DFT results

Task: estimate the PET-OMat-S (machine-learned potential) result for Br₂ClCuLi₂ in P3m1.
Answer: lowest optical phonon at the zone centre (negative if imaginary) -52.66 cm⁻¹